Simulation summary

We ran PBEsol+DMFT on Ir3Ni4 [I4/mmm] and found that its highest long-lived on-site d-electron moment in the paramagnetic (PM) phase is 0.185 μB, its largest instantaneous d-shell magnetic moment is 1.056 μB and its QP mass enhancement is 1.436.
When an Ir-on-Pt substitution in CoCu2Pt [P4mm] (site fraction 1/8) is calculated with LDA, the electronic density of states near the Fermi level (within about 0.4 eV) is 0.888 states/eV per atom, the spin polarisation of the electronic states near the Fermi level is -39.98 %, the total spin moment per cell is 14.46 μB and the maximum local spin moment is 1.588 μB.
We ran HSE on a Se-on-P substitution (4-fold site) in BaMn4P4Y [P4/mmm] (site fraction 1/16) (remark: doubtful: it includes the strain energy of another functional's geometry) and found that its substitutional energy is -1.16 eV.
We ran LDA on Ge2PdTi2 [P4/mbm] and found that its calculated E_g is 0.00 eV.
When InSSbSe2 [P3m1] is calculated with rVV10, the minimum optical phonon frequency ω_min at the Γ point (imaginary modes negative) is 36.01 cm⁻¹.
When VMo4GeSi2 [I4/mcm] is calculated with PET-OMat-S (machine-learned potential), the K_0 is 219 GPa.
We ran r2SCAN+rVV10 on the (010) facet of CrLaOSe2 [C2/m] (film thickness 7.7 Å) (remark: doubtful: it includes the strain energy of another functional's geometry) and found that its surface energy γ is 1.19 J/m^2.
We ran vdW-DF-C09 on a Sc-on-Sr substitution (site 3 of 4) in ordered Sr0.7Ca0.3 [C2/m] (with 14.3% scandium) and found that its electronic density of states near the Fermi level (within about 0.4 eV) is 1.409 states/eV per atom.